{"formula": "gas-phase reaction Ti(C5Me5)I3 → Ti(C5Me5)I2 + I", "xc": "ωB97M-V//PBE0-D3(BJ)", "remark": "the functionals disagree widely", "enthalpy of bond dissociation at 298 K [kJ/mol]": 189.3, "G(products) − G(reactants) at 298 K and 1 bar [kJ/mol]": 143, "G(products) − G(reactants) at 500 K and 1 bar [kJ/mol]": 111, "G(products) − G(reactants) at 700 K and 1 bar [kJ/mol]": 80}
{"formula": "H* + MoOCl4* → HCl* + MoOCl3* on Si-terminated tetragonal MoSi2(112)", "xc": "harmonic transition-state theory on optB88-vdW//rev-vdW-DF2", "remark": "the same calculation in rev-vdW-DF2 missed its lab check on barriers; the surface itself rearranges; further bonds break past the saddle", "log₁₀(k1/s⁻¹), forward step, per site with θ = 1 for each adsorbed reactant, T = 200 °C": -7.7, "log₁₀(k1/s⁻¹), forward step, per site with θ = 1 for each adsorbed reactant, T = 300 °C": -3.9, "log₁₀(k1/s⁻¹), forward step, per site with θ = 1 for each adsorbed reactant, T = 400 °C": -1.2, "log10 kb (s⁻¹ per site, unit coverages) at 300 °C": -0.5}
{"formula": "the reaction HCOOH* → HCOO* + H* on Mo(110) precovered with 6.2 O per nm²", "case": "1.12 nm² cell", "xc": "r²SCAN+rVV10//rev-vdW-DF2", "remark": "not checked against measurements; the layer rearranges into a higher form than its reference, and a lower one may exist", "ΔEr (each adsorbed species calculated separately) [eV]": -1.18}
{"formula": "dehydrated amorphous SiO2 with strained, exposed Si sites and 1.4 free OH/nm²", "case": "surface O atom (bonded to Si, and to Ga of the adsorbate; 0.9 Å below the adsorbate-free surface's top heavy atom) beside reacted GaMe3 (split into C2H6Ga (on O) and CH3 (on Si)), coverage 0.69 per nm²", "xc": "HSE06 ΔSCF on r²SCAN+rVV10 geometries", "remark": "its lab check passed, but had no case like this; one small patch, and a learned potential made the glass; the surface is metastable, as it has a lower form; other products may be lower", "EB(O 1s) (adsorbate-free surface E_vac = 0, calibrated to one experimental line) [eV]": 536.59, "O 1s binding energy shift relative to the substrate peak [eV]": -1.57}
{"formula": "clean monoclinic HfO2(-111) slab", "case": "surface Hf atom (bonded to 6 O, and to N of the adsorbate; 1.2 Å below the adsorbate-free surface's top heavy atom) beside reacted SiMe3(NHSiMe3) (split into C3H9Si (on O) and C3H10NSi (on Hf)), coverage 0.76 per nm²", "xc": "r²SCAN ΔSCF on r²SCAN+rVV10 geometries", "remark": "its lab check passed, but had no case like this; its calibration, in a metal, may not carry over; other products may be lower; less sure for a transition metal in a compound", "EB(Hf 4f7/2) (adsorbate-free surface E_vac = 0, calibrated to one experimental line) [eV]": 21.25}
{"formula": "wurtzite aluminium nitride", "case": "aluminum-on-nitrogen antisite, charge +3, spin 1/2, about C1 symmetry, nucleus: N with 4 Al at 1.83 to 1.93 Å, 2.82 Å from the atom with the most spin", "xc": "HSE06", "remark": "this charge is never the stable one", "¹⁴N A-tensor eigenvalue of smallest magnitude [MHz]": 13.9, "¹⁴N HFC principal value Aii (second largest in magnitude) [MHz]": 14.1, "largest-magnitude principal component of the nitrogen-14 hyperfine interaction [MHz]": 21.8, "core-polarization correction to the ¹⁴N Fermi-contact hyperfine coupling [MHz]": -2.29}
{"formula": "aqueous [Fe(C3H7NO2)(OH)(H2O)4]²⁺", "case": "octahedral, sextet, ligand bound by 1 carboxyl O, protonated at amine N; ligand, in any protonation state: L-alaninate", "xc": "B3LYP-D4/C-PCM with no outer waters", "iron–carboxyl oxygen bond length [Å]": 2.053, "Fe–O(hydroxo) bond length [Å]": 1.836, "shortest iron–water bond length [Å]": 2.079, "max. iron–water bond length r(Fe–Ow) [Å]": 2.126}
{"formula": "N guest atoms at the symmetric (10-12)[1-210] tilt boundary of hcp Ru", "case": "1.46 solute atoms per nm²", "xc": "PBEsol", "remark": "the same calculation in r2SCAN missed its lab check", "segregation energy at the most stable site, relative to the most stable site in bulk Ru (negative = bound) [eV]": -1.06}
{"formula": "gaseous Mo(EtCp)H2⁺", "case": "rearranged, cation of: (ethylcyclopentadienyl)dihydridomolybdenum", "xc": "ωB97M-V//ωB97X-D3(BJ)", "ground-state spin multiplicity (2S + 1)": 3}
{"formula": "B* on Si-terminated tetragonal WSi2(112)", "xc": "optB88-vdW//rev-vdW-DF2", "remark": "the same calculation in rev-vdW-DF2 missed its lab check; an adsorbed atom has sunk below the surface", "E_f (vs. BH3(g), H2(g)) [eV]": -0.37}
{"formula": "beta-gallia", "sg": "No. 12", "case": "magnesium at the gallium position, charge -1, on the Ga site with 6 O at 1.94 to 2.07 Å, atom: Ga with 6 O at 1.90 to 2.11 Å, 3.0 Å from the defect", "xc": "PBEsol ΔSCF on r²SCAN geometries", "remark": "such values missed their lab check, which had only other elements", "Ga 2p XPS chemical shift vs. the equivalent site in the defect-free crystal [eV]": -0.47, "Ga 2p BE shift referenced to the mean over Ga sites in the pristine host [eV]": -0.54}
{"formula": "C2H4 adsorbed on chlorinated rutile TiO2(110), with 2.6 terminal Cl and 2.6 bridging Cl per nm²", "case": "coverage 0.87 per nm², intact", "xc": "r²SCAN+rVV10", "energy cost of deforming the surface to its adsorbed geometry [eV]": 0.11, "adsorbate distortion energy [eV]": 0.01, "interaction energy of the strained adsorbate and surface in the distortion/interaction analysis [eV]": -0.66, "change in nonlocal dispersion energy on adsorption [eV]": -0.28, "zero-point vibrational energy difference upon adsorption [eV]": 0.05, "highest harmonic ν̃ of the adsorbate [1/cm]": 3228}
{"formula": "reaction cyclo[CH(SiH)CHCHCHCH]* → cyclo[CH(Si)CHCHCHCH]* + H* on Si-terminated NbSi2(10-12)", "xc": "rev-vdW-DF2", "remark": "not checked against measurements", "ΔEr (each adsorbed species calculated separately) [eV]": -0.36}
{"formula": "tantalum(III) nitride (TaN)", "sg": "No. 187", "case": "WC-type structure, under a constant hydrostatic tension of 2 GPa, in tension along [0001], other stresses relaxed, stress and strain counted from the hydrostatic state", "xc": "r2SCAN", "tensile stress (true) at 15% extension [GPa]": 86.0}
{"formula": "amorphous InGaZnO4 of low density (5.24 g/cm³)", "case": "O atom (bonded to 2 In and 1 Ga at 1.87 to 2.15 Å), defect-free, quenched sample 6", "xc": "HSE06 on r²SCAN geometries", "remark": "such values missed their lab check; a learned potential made the glass", "¹⁷O quadrupole coupling constant (C_Q) [MHz]": 4.44}
{"formula": "an adlayer of NH3 on Ru/Si-terminated CsCl-type RuSi(110)", "case": "0.97 nm² cell", "xc": "r²SCAN+rVV10//rev-vdW-DF2", "remark": "not checked against measurements", "average adsorption energy per adsorbate at a coverage of 1.0 nm⁻² (negative if bound) [eV]": -1.10, "average adsorption energy per adsorbate at a coverage of 2.1 nm⁻² (negative if bound) [eV]": -1.03, "average adsorption energy per adsorbate at a coverage of 3.1 nm⁻² (negative if bound) [eV]": -0.93, "average adsorption energy per adsorbate at a coverage of 4.1 nm⁻² (negative if bound) [eV]": -0.87, "average adsorption energy per adsorbate at a coverage of 5.1 nm⁻² (negative if bound) [eV]": -0.75, "average adsorption energy per adsorbate at a coverage of 6.2 nm⁻² (negative if bound) [eV]": -0.65}
{"formula": "free pair of neutral yttrium and iodine atoms", "case": "lowest electronic state found, relative to the separate atoms", "xc": "scalar-relativistic r²SCAN", "remark": "not checked against measurements", "two-body interaction energy at 2.4 Å separation [eV]": -2.808}
{"formula": "an uncharged 180° domain wall in an NbOI2-type monolayer of NbOBr2", "case": "at +2% strain along the metal-oxygen chain axis with the other axis held, started between two pairs of chains, two walls per 4 cells", "xc": "LDA", "remark": "not checked against measurements; the wall may be at a saddle, and functionals differ widely", "domain-wall energy per unit length (negative when stripes are favoured) [meV/Å]": 0.33, "wall width (from the steepest gradient between rows) [Å]": 4.0, "ratio of the peak polar displacement between domain walls to that of the monodomain layer": 1}
{"formula": "the reaction SiIN(C(CH3)(NCH3))(CH3)* → SiN(C(CH3)(NCH3))(CH3)* + I* on Si-terminated MnP-type RhSi(011) (axes b < a < c)", "xc": "harmonic transition-state theory on RPBE//rev-vdW-DF2", "log10 kf(200 °C) in s⁻¹": 11.3, "log10 kf(300 °C) in s⁻¹": 11.6, "log10 kf(400 °C) in s⁻¹": 11.8, "log10 kb (s⁻¹ per site, unit coverages) at 300 °C": 9.0}
{"formula": "bare, unpassivated (110) RuAl", "case": "C atom (bonded to 3 H and N; one of 6 alike) of intact adsorbed Ta(NMe2)5, coverage 1.00 per nm²", "xc": "r²SCAN ΔSCF on r²SCAN+rVV10 geometries", "remark": "its lab check passed, but had no case like this; at best metastable, as a reacted form is lower", "binding energy Eb of the carbon 1s level with respect to the Fermi energy after calibration to one experimental line [eV]": 285.51}
{"formula": "the gas-phase dissociative ionization e⁻ + Ta(NEt2)3 → Ta(NEt2)2⁺ (rearranged) + NEt2 + 2 e⁻", "xc": "PBE0-D3(BJ)//ωB97X-D3(BJ)", "remark": "not checked against measurements; a ground state's spin is unsure", "thermochemical onset at 0 K [eV]": 8.90}
{"formula": "gaseous PCl2(OiPr)", "case": "name: dichloro(isopropoxy)phosphine", "xc": "ωB97X-D3(BJ)", "distance between the central P atom and a coordinating Cl atom [Å]": 2.075, "phosphorus–oxygen distance [Å]": 1.585, "Cl–P–Cl valence angle [deg]": 98, "∠Cl–P–O [deg]": 102}
{"formula": "the gas-phase reaction Hf(OtBu)4 + HF → HfF(OtBu)3 + tBuOH", "xc": "transition-state theory on PBE0-D3(BJ)", "remark": "not checked against measurements; the saddle lies below the separated products; the reactants first form a complex; the barrier from the reactants' complex may be much higher", "log10(k_obs/s⁻¹) under pseudo-first-order conditions, 100 Pa co-reactant, 200 °C": 5.7, "log10(k_obs/s⁻¹) under pseudo-first-order conditions, 100 Pa co-reactant, 300 °C": 4.8, "log10(k_obs/s⁻¹) under pseudo-first-order conditions, 100 Pa co-reactant, 400 °C": 4.2}
{"formula": "elemental tantalum (Ta)", "sg": "No. 229", "case": "Ta-site W at the energy barrier top for 1/2[1-11] shear on (110)", "xc": "PBEsol on r²SCAN geometries", "remark": "not checked against measurements", "E_seg at the site nearest the fault plane, negative for binding [eV]": 0.212, "segregation energy at the lowest-energy site near the fault (negative = bound) [eV]": -0.002}